First-principles data

formula; symmetry; case; method; remark; result
HfAs; R3m; neutral C interstitial, 28-atom cell; v2-sregTM; -; density of states within about 0.4 eV of the Fermi level 0.297 states/eV per atom
Ti2PdS6; P-1, #2; -; MS-B86bl; doubtful: it includes the strain energy of another functional's geometry; formation energy -0.80 eV/atom